CaPtSi [P213, #198]; r2SCAN; spin polarisation of the current, negative for the minority spin 0.0 %; lowest plasma frequency of any direction 2.85 eV; highest plasma frequency of any direction 2.85 eV; resistivity times mean free path 37.7 10⁻¹⁶ Ω m²; resistivity times mean free path, along the best axis 37.7 10⁻¹⁶ Ω m²; resistivity times mean free path, along the worst axis 37.7 10⁻¹⁶ Ω m²